Calculated properties

r2SCAN ΔSCF on r2SCAN+rVV10 geometries gives a Si atom (bonded to 3 H and N) of intact adsorbed SiH3(NiPr2) on fluorinated monoclinic HfO2(-111), with 18.3 F per nm² (coverage 0.76 per nm²) (remark: its lab check passed, but had no case like this; the surface is metastable, as it has a lower form; a bond of the surface opens) a core-level Si 2p3/2 binding energy (from the vacuum level of the adsorbate-free surface, calibrated to one measured line) of 106.84 eV.
HSE06 ΔSCF on r2SCAN+rVV10 geometries predicts that a Si atom (in Cl2HSi; bonded to H and 2 Cl, and to O of the surface) of reacted SiHCl3 (split into Cl2HSi (on O) and Cl (on Zn)) on wurtzite ZnO(101̄0) face after fluorination to 11.9 F atoms per nm² (θ = 0.75 nm⁻²) (remark: its lab check passed, but had no case like this; the surface is metastable, as it has a lower form; other products may be lower) has a core-level Si 2p3/2 binding energy (from the vacuum level of the adsorbate-free surface, calibrated to one measured line) of 109.70 eV.
RPBE ΔSCF on r2SCAN+rVV10 geometries predicts that a Si atom (bonded to N and 3 C) of intact adsorbed SiMe3(NMe2) on clean (111) surface of palladium (θ = 0.95 nm⁻²) (remark: its lab check passed, but had no case like this) has a core-level Si 2p3/2 binding energy (from the Fermi level, calibrated to one measured line) of 100.65 eV.
r2SCAN ΔSCF on r2SCAN+rVV10 geometries predicts that a surface Si atom (bonded to 4 Si, and to Cu of the adsorbate; 1.1 Å below the adsorbate-free surface's top heavy atom) beside the adsorbed product of the step Si-H* + Cu(acac)2 → Si-Cu(acac)* + Hacac on Si(100)-(2×1), with one H on each dimer atom (coverage 0.85 per nm²) (remark: its lab check passed, but had no case like this; the product may have lower forms) has a core-level Si 2p3/2 binding energy (from the vacuum level of the adsorbate-free surface, calibrated to one measured line) of 104.06 eV, a core-level Si 2p3/2 binding-energy shift (relative to the substrate's own line) of 0.22 eV, an initial-state part of the Si 2p3/2 shift (relative to the substrate's own line) of 0.20 eV and a final-state (screening) part of the Si 2p3/2 shift (relative to the substrate's own line) of 0.02 eV.